Computed values

compound; space group; case; method; remark; result
Ba2Au4ZnGe3; P-4m2; neutral Au vacancy (site 1 of 3), 30-atom cell, from the pure elements; r²SCAN; -; defect formation energy 0.75 eV
tetragonal Nb4O5; P42/nmc; titanium substitutional on niobium, 1 in 16; r²SCAN; -; D(E) averaged from about 0.4 eV below to about 0.4 eV above EF 0.326 states/eV per atom
Cd3Hg4ZnTe8; Pm; neutral Te-on-Hg antisite (site 2 of 4), 32-atom cell; LDA; -; calculated energy separation between the highest filled and lowest empty states 0.000 eV
trigonal InAuCuBi(11-20) surface; P3m1; 4.3 Å film; LDA; -; WF 4.71 eV
orthorhombic BaCd2; Imma; rubidium substitutional on barium, 1 in 8; PBEsol; -; substitutional energy 1.11 eV
tetragonal HfGeO4; I41/amd; -; PBEsol; -; ΔHf -2.64 eV atom⁻¹
monoclinic HgTlInPbBr4; Cm; -; SevenNet-l3i5 (machine-learned potential); doubtful: it relaxed to a cell whose proportions differ from the given one's by over 8%; "speed of sound (shear waves, polycrystal) 0.739 km s⁻¹; Debye characteristic temperature from elastic data 70.78 K"
monoclinic TiSn3S7Se; Pm; ultrathin sheet, 1 layer; r²SCAN+D3(BJ); -; ionization potential 6.43 eV
NiO2; -; sulfur substitutional on oxygen in a sheet, 1 in 24; rev-vdW-DF2; doubtful; ionization potential 7.91 eV
monoclinic ZrNbO4F; C2/m; -; HSE06; -; mean Nb–neighbor distance (4 nearest neighbors) 1.833 Å
Ga2Al3P5; C2; (100) surface, 8.6 Å film; r²SCAN; -; ionization potential 5.41 eV
cubic Cu3CaYS4; P-43m; -; r²SCAN; -; "mass per unit volume 3.701 g/cm3; mean nearest-neighbour (NN) spacing 2.518 Å; a 5.857 Å; mean Cu–neighbor distance (4 nearest neighbors) 2.525 Å"